Calculated properties

amorphous InGaZnO<sub>4</sub> (a-InGaZnO<sub>4</sub>), O atom (neighbours Ga at 1.93 Å (which has 4 O), Zn at 2.01 Å (5 O), Zn at 2.06 Å (4 O), In at 2.23 Å (6 O); 3.59 Å from the defect) at an O vacancy (charge +2; the missing O was bonded to 1 In and 3 Zn; nearest metals Zn at 2.0 Å, In at 2.2 Å, Zn at 2.4 Å, Zn at 2.7 Å and Zn at 3.3 Å), broadening = 1 eV, energy calibrated to expt. ZnO peak by LAK with a full core hole on r²SCAN geometries (remark: not checked against measurements; a learned potential made the glass; includes a lasting rearrangement of the glass) => O K-edge XAS peak cross-section (1st of 4 peaks) 1.31 Mb, oxygen K-edge photoabsorption cross section at peak 2 of 4 0.70 Mb, O K-edge XANES peak cross-section (peak 3 of 4) 0.56 Mb, O K-edge XAS peak cross-section (peak 4 of 4) 0.40 Mb